- lithium metaantimonate (R3c): a calculation of effective masses (r²SCAN on HSE06's structure, without spin-orbit coupling) direction-averaged hole mass 2.90 mₑ, electron density-of-states effective mass 0.48 mₑ, effective electron mass mn* in the direction of lowest mass 0.39 mₑ, electron effective mass in the heaviest direction 0.55 mₑ, energy of the next band above the CBM at the same k-point, relative to the CBM 4.93 eV, hole DOS mass 8.56 mₑ
- chromous bromide (C2/m): r²SCAN+rVV10, averaged at 300 K direction-averaged hole mass 2.99 mₑ
- Li4FeSb2 (Pma2): r²SCAN, averaged at 300 K direction-averaged hole mass 0.47 mₑ
- trisodium thioantimonite (P2₁3): r²SCAN, averaged at 300 K direction-averaged hole mass 6.45 mₑ
- GaPbI₅ (I4̄): r²SCAN+rVV10, averaged at 300 K direction-averaged hole mass 0.34 mₑ
- Ga₂InLuO₆ (Pna2₁): r²SCAN, averaged at 300 K direction-averaged hole mass 10.18 mₑ
- In₄Cd₅Ag₂Se₁₂ (I222): r²SCAN+rVV10, averaged at 300 K direction-averaged hole mass 1.08 mₑ
- GaPbCl₃ (R3c): r²SCAN, averaged at 300 K direction-averaged hole mass 3.35 mₑ
- rock-salt PbSe (Fm-3m): r²SCAN+rVV10, averaged at 300 K direction-averaged hole mass 0.15 mₑ [experimental value: hole mass 0.34 m_e (halite)]
- ZrIn₂ZnS₅ (P3m1): r²SCAN+rVV10, averaged at 300 K direction-averaged hole mass 0.71 mₑ
- GaInTeO₆ (P312): a calculation of effective masses (r²SCAN on HSE06's structure, without spin-orbit coupling) direction-averaged hole mass 5.06 mₑ, electron density-of-states effective mass 0.25 mₑ, effective electron mass mn* in the direction of lowest mass 0.25 mₑ, electron effective mass in the heaviest direction 0.27 mₑ, energy of the next band above the CBM at the same k-point, relative to the CBM 4.89 eV, hole DOS mass 17.57 mₑ
- Pb₄Ca₂Se₃Br₆ (P3̄m1): r²SCAN+rVV10, averaged at 300 K direction-averaged hole mass 0.50 mₑ
- La2SnS5 (Pbam): r²SCAN+rVV10, averaged at 300 K direction-averaged hole mass 0.68 mₑ
- TlSe-type thallium indium sulfide: r²SCAN, averaged at 300 K direction-averaged hole mass 0.65 mₑ
- GaTeBr (P3m1): r²SCAN+rVV10, averaged at 300 K direction-averaged hole mass 0.84 mₑ
- Rb2CuPdCl5 (P4/mmm): a calculation of effective masses (r²SCAN on HSE06's structure, without spin-orbit coupling) direction-averaged hole mass 1.04 mₑ, electron density-of-states effective mass 0.53 mₑ, effective electron mass mn* in the direction of lowest mass 0.52 mₑ, electron effective mass in the heaviest direction 0.55 mₑ, energy of the next band above the CBM at the same k-point, relative to the CBM 3.53 eV, hole DOS mass 2.24 mₑ
- InTeI (P3m1): r²SCAN+rVV10, averaged at 300 K direction-averaged hole mass 1.75 mₑ
- Ca2In3I7 (Immm): r²SCAN, averaged at 300 K direction-averaged hole mass 0.60 mₑ
- MoWTe₄ (P6̄m2): r²SCAN, averaged at 300 K direction-averaged hole mass 0.79 mₑ
- BaSb₂O₄ (P2₁/m): r²SCAN, averaged at 300 K direction-averaged hole mass 1.66 mₑ
- SnBiSbO₆ (P312): a calculation of effective masses (r²SCAN on HSE06's structure, without spin-orbit coupling) direction-averaged hole mass 0.67 mₑ, electron density-of-states effective mass 0.46 mₑ, effective electron mass mn* in the direction of lowest mass 0.39 mₑ, electron effective mass in the heaviest direction 0.70 mₑ, energy of the next band above the CBM at the same k-point, relative to the CBM 2.05 eV, hole DOS mass 1.04 mₑ
- chromium dichloride (Pnnm): r²SCAN+rVV10, averaged at 300 K direction-averaged hole mass 11.27 mₑ
- matlockite-type bismuth(III) oxyiodide: a calculation of effective masses (r²SCAN on HSE06+D3's structure, without spin-orbit coupling) direction-averaged hole mass 0.84 mₑ, electron density-of-states effective mass 0.62 mₑ, effective electron mass mn* in the direction of lowest mass 0.22 mₑ, electron effective mass in the heaviest direction 4.50 mₑ, energy of the next band above the CBM at the same k-point, relative to the CBM 0.67 eV, hole DOS mass 4.10 mₑ
- YKSiS₄ (P2₁): r²SCAN+rVV10, averaged at 300 K direction-averaged hole mass 1.57 mₑ